Compound; Symmetry; Case; Theory; Result
hcp Fe; P6_3/mmc; Sc_{Fe}, 1/36 substitution; OFR2; "density of states within about 0.4 eV of the Fermi energy 1.100 states/eV per atom; spin polarization ratio near the Fermi energy -65.69 %; net μ_spin per cell 91.67 μ_B; largest single-site spin moment (m_max) 2.713 μ_B"
La2Pd6BSn; C2/m; La_{i}^{0}, 30-atom host supercell; r²SCAN; density of states within about 0.4 eV of the Fermi energy 0.406 states/eV per atom
TiMoN; P4/nmm; -; LAK; density of states within about 0.4 eV of the Fermi energy 0.521 states/eV per atom
ZrTi3Co4Ni4Zn4; I222; -; r²SCAN; density of states within about 0.4 eV of the Fermi energy 0.588 states/eV per atom